Computed values

Task: estimate the PBEsol result for Cd2AsBr (space group No. 122).
Answer: calculated bandgap energy 0.47 eV

Q: What does r²SCAN give for triclinic V$_5$NbHf$_2$S$_{12}$ (space group P1, triclinic)?
A: The calculated bandgap energy is 0.74 eV.

Q: What does GW (G0W0@r2SCAN) give for trigonal LaSrNaBr$_6$ (space group P3, trigonal)?
A: The calculated bandgap energy is 6.53 eV.

Q: What does HSE06 give for Ba2CdBi2 (space group Cmc21)?
A: The calculated bandgap energy is 0.47 eV.